| Formula | Symmetry | System | Theory | Remark | Surface energy per unit area [J/m²] |
|---|---|---|---|---|---|
| Al2MnTe4(001) slab | I-42m | - | r²SCAN+rVV10 | may be polar | 0.63 |
| CdIn2SnAs4 | I-42m | (211) surface | r2SCAN meta-GGA | - | 0.64 |
| Al3Sr2Si(110) slab | Pmm2 | - | r2SCAN meta-GGA | - | 0.91 |
| SnHgAg2Se2S2(001) slab | C2 | - | r²SCAN+rVV10 | - | 0.41 |
| B2 TiAl | Pm-3m | (100) surface | r2SCAN meta-GGA | - | 1.93 |
| Mg2Si5N8(111) slab | Cc | - | r²SCAN+rVV10 | may be polar | 2.48 |
| Bi2Ba3O8(01-15) slab | R-3m | - | r²SCAN+rVV10 | - | 0.65 |
| In2SrO4(100) slab | Pnma | - | r2SCAN meta-GGA | - | 1.19 |
| CuMgInTe3 | I-42d | (106) surface | r²SCAN+rVV10 | - | 0.51 |
| PdNbTi2(111) slab | Fm-3m | - | r2SCAN meta-GGA | - | 2.23 |
| Ti3HgN2(10-11) slab | P6_3/mmc | - | r2SCAN meta-GGA | - | 1.79 |
| YAG (Y3Al5O12) | Ia-3d | (110) surface | r2SCAN meta-GGA | - | 2.31 |
| Ge4As2Te7 | R-3m | (0001) surface | r²SCAN+rVV10 | - | 0.17 |
| NbNaS6(010) slab | Cc | - | r²SCAN+rVV10 | - | 0.24 |
| CaY2O4 | Fd-3m | (310) surface | r2SCAN meta-GGA | - | 1.35 |
| Co2FeGa | Fm-3m | (110) surface | r2SCAN meta-GGA | - | 2.23 |